When an In atom (bonded to 5 O; 3.74 Å from the defect) at interstitial H (charge -1; as H on metal; nearest metals Zn at 1.6 Å, In at 1.9 Å, Ga at 3.4 Å, Zn at 3.5 Å and Zn at 3.5 Å) in non-crystalline In–Ga–Zn oxide with [In]:[Ga]:[Zn] = 2:1:2 is calculated with HSE06 on r2SCAN geometries (remark: such values missed their lab check, which had only other elements; a learned potential made the glass; usually not the lowest form at this charge), the nuclear quadrupole interaction constant C_Q(¹¹⁵In) is 126 MHz.
When carbon on a lattice site paired with a lattice vacancy in alpha-Ge (at the measured lattice, charge -1, spin 1/2, about Cs symmetry, nucleus: Ge with 4 Ge at 2.45 Å, 6.42 Å from the atom with the most spin, mean of 2 alike) is calculated with PBEsol on HSE06 geometries (remark: sensitive to the k-mesh; the isotropic part lacks core polarization), the isotropic hyperfine coupling A_iso of the ⁷³Ge nucleus is -1.15 MHz and the ⁷³Ge axial hyperfine parameter b (defined by A∥ = a + 2b) is -0.71 MHz.
We ran DD-PBE0 on HSE06 geometries on a hafnium substitutional on zirconium paired with a lanthanum substitutional on zirconium in monoclinic O2Zr (P21/c) (charge 0, spin 1/2, about C1 symmetry, nucleus: Zr with 7 O at 2.03 to 2.33 Å, 3.9 Å from the atom with the most spin) (remark: a lower, rearranged state exists) and found that its ⁹¹Zr quadrupole coupling constant C_Q is 22.9 MHz and its Voronoi spin population of the atom is 0.004 electrons.
We ran r2SCAN+rVV10 with HSE06 band edges on a silver substitutional on magnesium in tetragonal MgSe2Zn (P-4m2) (chemically ordered alloy, elemental reservoirs (Δμ_i = 0 for all species)) (remark: not checked against measurements) and found that its formation energy ΔE_f with the Fermi level at the center of the bandgap is 3.12 eV and its stable charge state q at midgap E_F is -1 e.
When the band of the wag of SiH2 bonded to N and O (one mode per cell) at the reacting site before the step O-H* + O-SiH2(NHtBu)* → (O)2SiH2* + tBuNH2 (earlier: SiH2(NHtBu)2 binds at O-H and loses NHtBu as tBuNH2) on OH-terminated amorphous InGaZnO4 (6.9 OH nm⁻²) (1.2 nm² supercell) is calculated with rev-vdW-DF2 (remark: not checked against measurements; one small patch, and a learned potential made the glass), the infrared band strength per cell for out-of-plane polarisation is 1.5 km/mol.
We ran PBEsol on HSE06 geometries on a calcium substitutional on gallium paired with a titanium substitutional on gallium in beta-Ga2O3 (C2/m) (charge +1, spin 1/2, on the Ga site with 6 O at a mean 2.00 Å and the Ga site with 6 O at a mean 2.00 Å, about C1 symmetry, nucleus: Ti with 6 O at 1.81 to 2.11 Å, part of the defect, 5.12 Å from the atom with the most spin) (remark: transition-metal guests' couplings missed their lab check) and found that its isotropic HFCC of titanium-47 is 0.03 MHz and its ⁴⁷Ti anisotropic hyperfine coupling b (A∥ = a + 2b) is -0.02 MHz.
When a hafnium substitutional on magnesium in rock-salt MgO (charge 0, spin 1, about C2h symmetry, nucleus: O with 6 Mg at 2.07 to 2.11 Å, 4.74 Å from the atom with the most spin, mean of 4 alike) is calculated with HSE, the ¹⁷O A-tensor eigenvalue of smallest magnitude is -4.06 MHz, the intermediate-magnitude principal value of the ¹⁷O hyperfine tensor is -4.07 MHz, the ¹⁷O A-tensor eigenvalue of largest magnitude is -4.49 MHz and the core-polarization contribution to the ¹⁷O isotropic hyperfine coupling constant is -0.04 MHz.
We ran HSE06-D3(BJ)//r2SCAN+rVV10 on the reaction O-Sb(NMe2)2* + H → O-Sb(NMe2)(NMeCH2)* + H2 (hydrogen abstraction by a radical; following O-H* + Sb(NMe2)3 → O-Sb(NMe2)2* + HNMe2; the grafted Sb is bonded to one O of the surface) on α-cristobalite SiO2(101) with 4.9 Q3 silanols (single Si-OH) per nm² (surface cell area 1.63 nm²) (remark: not checked against measurements) and found that its adsorption energy prior to reaction, negative for binding is 0.05 eV, its E(separated products) − E(separated reactants) is -0.46 eV, its E_rxn with the gaseous product still adsorbed, relative to the separated reactants is -0.53 eV and its desorption energy of the volatile product is 0.07 eV.
We ran PBEsol on HSE06 geometries on the rhodium interstitial in α-Al2O3 (charge +1, spin 1, about S6 symmetry, nucleus: Al with 6 O at 1.82 to 2.09 Å and 1 Rh at 2.24 Å, 2.24 Å from the atom with the most spin, mean of 2 alike) (remark: the isotropic part lacks core polarization) and found that its ²⁷Al isotropic hyperfine coupling constant is -13.5 MHz and its ²⁷Al anisotropic hyperfine constant b (A∥ = a + 2b) is 0.79 MHz.
When the reaction C2H5* → H* + C2H4(g) (β-hydride elimination; the group's β H atom goes to a surface As atom that is three or more bonds from its site) at two bonded surface atoms (In-C2H5 and bare As) on otherwise unpassivated InAs(110) surface (surface cell area 1.57 nm²) is calculated with rev-vdW-DF2//r2SCAN+rVV10 (remark: not checked against measurements), the desorption energy of the volatile product is 0.40 eV.
When an O vacancy with added NH near the interface of SiO2 on relaxed Si0.25Ge0.75(001) (0.0 Å from interface 1 on the amorphous SiO2 side) is calculated with r²SCAN (remark: one site in one model; shallow levels aren't counted), the charge state stable throughout the band gap of Si0.25Ge0.75 is 0.00 e.
When a Ge atom (bonded to 1 H at 1.51 Å, 1 O at 1.76 Å and 2 Ge at 2.43 to 2.45 Å; 0.9 Å into the Ge from the interface) in a stack of GeO2 on Ge(001) is calculated with PBEsol ΔSCF on HSE06 geometries (remark: atoms' shifts narrowly missed their lab check; one small model of the interface), the Ge 2p core-level shift with respect to the mean binding energy in the germanium interior is 0.31 eV, the initial-state ΔBE(Ge 2p) vs. mean line in the Ge interior is -0.18 eV and the final-state part of the Ge 2p CLS (vs. Ge interior mean) is 0.49 eV.